DFT results

AlSc2YN4 (I-4m2)
functional: LDA
remark: doubtful: the cell and its end members may not have kept one structure
mixing enthalpy with respect to I4/mmm YSc3N4 and I4/mmm YAl3N4: 73.53 meV per atom